1. pre-reaction complex of the gas-phase protolysis W(CH3)6 + N2H4 → W(NH2NH)(CH3)5 + CH4, singlet state: PW6B95-D3(BJ)//ωB97X-D3(BJ) (remark: not checked against measurements) enthalpy change from the free reactants at 298 K -43.7 kJ mol⁻¹